DFT results

## Al5 Ga1 N6 (space group P3m1, trigonal), neutral vacant Al site (site 5 of 5), 48 atoms per supercell
GGA-PBEsol results
mean radial shift ⟨Δr⟩ of the defect's first neighbours (negative if inward): 0.226 Å
largest host-atom relaxation distance: 0.235 Å

## NbWS2Se2 (space group P3m1), neutral Se-on-W antisite, 24-atom cell
PBE+D3(BJ) results
mean radial shift ⟨Δr⟩ of the defect's first neighbours (negative if inward): 0.103 Å
largest host-atom relaxation distance: 0.177 Å

## ordered Ta$_{0.25}$Nb$_{0.75}$O$_2$ (space group Cmmm, orthorhombic), neutral vacant Nb site (site 1 of 2), 24 atoms per supercell
GGA-PBEsol results
mean radial shift ⟨Δr⟩ of the defect's first neighbours (negative if inward): 0.125 Å
largest host-atom relaxation distance: 0.341 Å

## LiGaSe$_2$ (lithium gallium selenide) (space group R3m, rhombohedral), neutral vacant Ga site, 28 atoms per supercell
GGA-PBE results
mean radial shift ⟨Δr⟩ of the defect's first neighbours (negative if inward): -0.309 Å
largest host-atom relaxation distance: 1.386 Å

## K2 Nb1 O6 Ta1 (space group Pm, monoclinic), neutral vacant O site (site 4 of 5), 30 atoms per supercell
GGA-PBEsol results
mean radial shift ⟨Δr⟩ of the defect's first neighbours (negative if inward): 0.165 Å
largest host-atom relaxation distance: 0.206 Å

## SnSiGe2 (space group P3m1), neutral Ge-on-Sn antisite (next to 1 Ge and 3 Si), 32-atom cell
GGA-PBEsol results
mean radial shift ⟨Δr⟩ of the defect's first neighbours (negative if inward): -0.117 Å
largest host-atom relaxation distance: 0.136 Å

## C3 Ge2 Si5 (space group P3m1, trigonal), neutral vacant C site (site 2 of 3), 30 atoms per supercell
GGA-PBE results
mean radial shift ⟨Δr⟩ of the defect's first neighbours (negative if inward): -0.259 Å
largest host-atom relaxation distance: 1.394 Å

## ordered In$_{0.5}$Al$_{1.5}$O$_3$ (space group R3, rhombohedral), neutral vacant O site (4-fold site), 40 atoms per supercell
GGA-PBE results
mean radial shift ⟨Δr⟩ of the defect's first neighbours (negative if inward): -0.050 Å
largest host-atom relaxation distance: 0.538 Å

## wurtzite CdTe (space group P63mc), neutral Te vacancy, 36-atom cell
GGA-PBE results
mean radial shift ⟨Δr⟩ of the defect's first neighbours (negative if inward): -0.066 Å
largest host-atom relaxation distance: 0.996 Å

## C3 Hf2 N1 Zr2 (space group R-3m, rhombohedral), neutral vacant Zr site, 32 atoms per supercell
r2SCAN meta-GGA results
mean radial shift ⟨Δr⟩ of the defect's first neighbours (negative if inward): 0.088 Å
largest host-atom relaxation distance: 0.094 Å

## Na$_2$SiO$_3$ (sodium metasilicate) (space group Cm, monoclinic), neutral vacant O site (4-fold site), 36 atoms per supercell
r2SCAN meta-GGA results
mean radial shift ⟨Δr⟩ of the defect's first neighbours (negative if inward): -0.230 Å
largest host-atom relaxation distance: 0.295 Å

## InAs (space group Imm2), neutral In vacancy, under +2.25% of biaxial strain in the (110) plane, 32-atom cell
GGA-PBE results
mean radial shift ⟨Δr⟩ of the defect's first neighbours (negative if inward): -0.289 Å
largest host-atom relaxation distance: 0.339 Å

## wolframite-type ScTaO4 (space group P2/c), neutral Sc vacancy, 24-atom cell
r2SCAN meta-GGA results
mean radial shift ⟨Δr⟩ of the defect's first neighbours (negative if inward): 0.114 Å
largest host-atom relaxation distance: 0.260 Å

## ZnAl6 (space group R-3m), neutral Al vacancy (site 1 of 3), 28-atom cell
GGA-PBE results
mean radial shift ⟨Δr⟩ of the defect's first neighbours (negative if inward): -0.036 Å
largest host-atom relaxation distance: 0.082 Å

## 3R-molybdenum disulfide (space group R3m, rhombohedral), neutral Mo antisite on the S site (site 2 of 2), -1% biaxial strain in the (0001) plane, 36-atom supercell
rev-vdW-DF2 results
mean radial shift ⟨Δr⟩ of the defect's first neighbours (negative if inward): 0.001 Å
largest host-atom relaxation distance: 0.113 Å

## Ag1 Al1 (space group R-3m, rhombohedral), neutral Ag antisite on the Al site, 32 atoms per supercell
GGA-PBE results
mean radial shift ⟨Δr⟩ of the defect's first neighbours (negative if inward): 0.028 Å
largest host-atom relaxation distance: 0.074 Å

## Mo1 Ta1 Te4 (space group P-6m2, hexagonal), neutral vacant Te site (next to 3 Mo), 24 atoms per supercell
rev-vdW-DF2 results
mean radial shift ⟨Δr⟩ of the defect's first neighbours (negative if inward): -0.049 Å
largest host-atom relaxation distance: 0.093 Å

## C1 N4 Ti5 (space group C2/m, monoclinic), neutral vacant N site (site 1 of 2), 30 atoms per supercell
GGA-PBEsol results
mean radial shift ⟨Δr⟩ of the defect's first neighbours (negative if inward): 0.088 Å
largest host-atom relaxation distance: 0.113 Å

## CuAl2 (space group Cmmm), neutral Al-on-Cu antisite, 36-atom cell
GGA-PBEsol results
mean radial shift ⟨Δr⟩ of the defect's first neighbours (negative if inward): 0.052 Å
largest host-atom relaxation distance: 0.178 Å

## Al5 As6 Ga1 (space group Pmm2, orthorhombic), neutral vacant Al site (site 2 of 3), 24 atoms per supercell
GGA-PBEsol results
mean radial shift ⟨Δr⟩ of the defect's first neighbours (negative if inward): -0.247 Å
largest host-atom relaxation distance: 0.354 Å

## rhombohedral aluminum carbide, neutral vacant C site (6-fold site), +1.5% biaxial strain in the (0001) plane, 49-atom supercell
GGA-PBEsol results
mean radial shift ⟨Δr⟩ of the defect's first neighbours (negative if inward): 0.055 Å
largest host-atom relaxation distance: 0.098 Å

## TiN (space group I4/mmm), neutral N vacancy, under -4.5% of biaxial strain in the (001) plane, 32-atom cell
DFT-LDA results
mean radial shift ⟨Δr⟩ of the defect's first neighbours (negative if inward): 0.048 Å
largest host-atom relaxation distance: 0.099 Å

## Na3BN2 (space group P21/c), neutral B vacancy, 24-atom cell
r2SCAN meta-GGA results
mean radial shift ⟨Δr⟩ of the defect's first neighbours (negative if inward): -0.774 Å
largest host-atom relaxation distance: 1.687 Å

## Cd1 Li2 Pd1 (space group Fm-3m, cubic), neutral Pd antisite on the Cd site, 32 atoms per supercell
r2SCAN meta-GGA results
mean radial shift ⟨Δr⟩ of the defect's first neighbours (negative if inward): -0.124 Å
largest host-atom relaxation distance: 0.124 Å